## amorphous SiO2 with 4.1 OH per nm², etch step (*O)2SiF2 + HF(g) + HF(g) → (*O)SiF3 + *OH + HF(g) (HF breaking the Si-O back bond, with a second HF as the proton's relay), at a site where one Si atom starts bonded to F at 1.58, F at 1.58, O at 1.59, O at 1.61 Å, 1.45 nm² cell
rev-vdW-DF2//r²SCAN+rVV10 results
remark: r2SCAN+rVV10 missed its lab check on barriers; a better way to the gas may need less; one patch of a glass that a learned potential made; one site of one small amorphous model; the reference surface relaxed to a lower form; the surface is metastable, as it has a lower form
overall barrier height with desorption, max(E_j − E_i) for state j after state i: 0.87 eV

## diffusion of subsurface C toward the Ru(10-10) surface, C areal density 1.4 nm⁻², from the energetically preferred site 2.15–4.3 Å below the surface to that in the top 2.15 Å
RPBE on rescaled rev-vdW-DF2 geometries results
overall ΔE‡ (no ZPE correction): 1.52 eV

## B in-diffusion at Mo(321) (stepped surface), θ_B = 1.8 atoms/nm², lowest surface minimum → lowest subsurface minimum ≤ 2.15 Å deep
rev-vdW-DF2 results
remark: not checked against measurements
overall ΔE‡ (no ZPE correction): 2.12 eV
ΔE_ZPE (transition state minus initial state): 0.01 eV
pre-exp. factor (300 °C): 4.5e+12 s⁻¹

## outward diffusion of H at the Rh(111) surface, the most weakly bound atom of an adsorbed layer of 14.2 H atoms/nm² (8 per cell), with the others left on the surface, from its most stable site 2.15 to 4.3 Å deep to that up to 2.15 Å deep
BEEF-vdW on rescaled rev-vdW-DF2 geometries results
remark: not checked against measurements
overall ΔE‡ (no ZPE correction): 0.38 eV

## Si(100)-(2×1) passivated with one F per dimer atom (two per dimer), etch step (*Si)2(*SiF)Si• + Cl2(g) → (*Si)2(*SiF)SiCl + Cl(g) (the dangling bond taking Cl from Cl2), simulation cell with a 1.18 nm² cross-section parallel to the surface
rev-vdW-DF2//r²SCAN+rVV10 results
remark: r2SCAN+rVV10 missed its lab check on barriers; no saddle was found; other bonds change too; semilocal DFT tends to lower or remove radicals' barriers; the barrier from the intact adsorbed state is unknown; the path was followed in a higher electronic state
overall barrier height with desorption, max(E_j − E_i) for state j after state i: 1.84 eV